Simulation summary

r2SCAN run on NiSi (space group Pnma), P trapped at a vacancy of Si, P next to 6 Ni and 2 Si finished: shortest P-Ni distance = 2.20 Å, shortest P-Si distance = 2.68 Å, distance of P from the nearest ideal Si site (a vacated one) = 0.04 Å
r2SCAN run on CsCl-type NiAl Σ3 (112)[1-10] symmetric tilt boundary with P replacing Ni, 1.24 solute atoms per nm² finished: shortest P-Ni distance = 2.14 Å, shortest P-Al distance = 2.37 Å, Bader charge of the P solute = -1.74 e, expansion normal to the boundary, relative to the clean one = 0.05 Å